Within DFT-r2SCAN, Tm3Ni6Ga2 (Im-3m) is found to have a superconducting gap Δ neglecting 4f magnetic moments of 0.022 meV, a London penetration depth λ_L without 4f magnetic moments of 100 nm, a coherence length ξ neglecting 4f moments of 1600 nm, an electronic specific heat coefficient γ including electron-phonon enhancement of 19 mJ/(K² mol of formula units), a N(E_F) for both spins of 0.55 per eV per atom and a plasma frequency ω_p of 2.2 eV. Within DFT-r2SCAN, AlPdTb (P-62m, No. 189) is found to have a superconducting gap Δ neglecting 4f magnetic moments of 0.097 meV, a London penetration depth λ_L without 4f magnetic moments of 63 nm, a coherence length ξ neglecting 4f moments of 620 nm, an electronic specific heat coefficient γ including electron-phonon enhancement of 6.6 mJ/(K² mol of formula units), a N(E_F) for both spins of 0.63 per eV per atom and a plasma frequency ω_p of 3.8 eV. Within DFT-r2SCAN, ZnRhSm (Pnma, No. 62) is found to have a superconducting gap Δ neglecting 4f magnetic moments of 0.030 meV, a London penetration depth λ_L without 4f magnetic moments of 60 nm, a coherence length ξ neglecting 4f moments of 2400 nm, an electronic specific heat coefficient γ including electron-phonon enhancement of 4.6 mJ/(K² mol of formula units), a N(E_F) for both spins of 0.46 per eV per atom and a plasma frequency ω_p of 3.9 eV. SmB2C2 (P4/mbm, No. 127) was studied in DFT-r2SCAN, where its superconducting gap Δ neglecting 4f magnetic moments equals 0.24 meV, its relative width of the SC gap distribution (4f moments ignored) equals 34 %, its London penetration depth λ_L without 4f magnetic moments equals 46 nm, its coherence length ξ neglecting 4f moments equals 470 nm, its electronic specific heat coefficient γ including electron-phonon enhancement equals 3.2 mJ/(K² mol of formula units) and its N(E_F) for both spins equals 0.18 per eV per atom. Within DFT-r2SCAN, InPtTb (P-62m, No. 189) is found to have a superconducting gap Δ neglecting 4f magnetic moments of 0.52 meV, a relative width of the SC gap distribution (4f moments ignored) of 38 %, a London penetration depth λ_L without 4f magnetic moments of 68 nm, a coherence length ξ neglecting 4f moments of 85 nm, an electronic specific heat coefficient γ including electron-phonon enhancement of 11 mJ/(K² mol of formula units) and a N(E_F) for both spins of 0.92 per eV per atom. Within DFT-r2SCAN, Sm2Pd2In (P4/mbm) is found to have a superconducting gap Δ neglecting 4f magnetic moments of 0.088 meV, a London penetration depth λ_L without 4f magnetic moments of 64 nm, a coherence length ξ neglecting 4f moments of 750 nm, an electronic specific heat coefficient γ including electron-phonon enhancement of 9.9 mJ/(K² mol of formula units), a N(E_F) for both spins of 0.57 per eV per atom and a plasma frequency ω_p of 3.8 eV.